Calculated properties

Calculations on a surface Al atom (bonded to 7 Al, and to F of the adsorbate; 0.3 Å above the adsorbate-free surface's top heavy atom) beside intact adsorbed WF6 on bare Al(111) (coverage 0.91 per nm²) with r2SCAN ΔSCF on r2SCAN+rVV10 geometries (remark: its lab check passed, but had no case like this; partly dissociated, with a bond stretched by over 18%; at best metastable, as a reacted form is lower) yield a BE(Al 2p3/2) relative to the Fermi edge with single-line experimental calibration of 73.23 eV, an aluminum 2p3/2 core-electron binding energy shift (ΔCEBE) from the same level in the substrate of 0.58 eV, an initial-state contribution to the Al 2p3/2 core-level shift relative to the substrate peak of 0.46 eV and a final-state component of the Al 2p3/2 CLS (referenced to the substrate line) of 0.12 eV.